Computed values

At the r2SCAN meta-GGA level, YCu2C2 (I4/mmm, #139) shows a heat of formation of 0.1 eV/atom.

According to r2SCAN meta-GGA, Pd3Tl4Pb2 (P6/mmm, #191) has a heat of formation of -0.1 eV/atom.

According to r2SCAN meta-GGA, NaGeB6P (Amm2) has a heat of formation of -0.1 eV/atom.

At the r2SCAN+rVV10 level, rubidium lanthanum tantalate (P4/mmm, #123) shows a heat of formation of -3.2 eV/atom.

At the HSE06 hybrid DFT level, NaBi(SeO4)2 (C2/m, #12) shows a heat of formation of -1.0 eV/atom.

At the DFT (PBE) level, SrSi2O2N2 (P2_1, #4) shows a heat of formation of -2.1 eV/atom.

At the r2SCAN meta-GGA level, Ba2AlH7 (C2/c) shows a heat of formation of -0.5 eV/atom.

According to r2SCAN meta-GGA, Pr5CuBi3 (P6_3/mcm, #193) has a heat of formation of -0.8 eV/atom.